First-principles data

Sr2ZnO2Cl2 [I4/mmm] (gap: HSE06, wavelength: 589, thickness: 500) was studied in r2SCAN with independent particles and HSE06's gap, where absorption reaches 1 per μm (remark: by direct transitions alone, 1.98 eV above the indirect gap), where its photon energy at which absorption reaches 1 per μm equals 5.35 eV.